| compound | symmetry | case | method | remark | result |
|---|---|---|---|---|---|
| cubic ordered Ga0.25Al0.75P | P-43m, no. 215 | substitutional Cd impurity at the Al site (Cd_Al), alloy with an ordered atomic arrangement | DFT (r2SCAN) | - | number of unpaired electrons per defect of charge 0 1; number of unpaired electrons per defect of charge -1 0.0; local magnetic moment on the Cd atom in charge state 0, within its PAW sphere 0.05 μ_B |
| luzonite Ga3AlAs4 | P-43m | Pt on Ga's site, an ordered alloy | DFT (r2SCAN) | the spin is unsure | number of unpaired electrons per defect of charge +2 1; number of unpaired electrons per defect of charge -2 1; local magnetic moment on the Pt atom in charge state +2, within its PAW sphere 0.23 μ_B |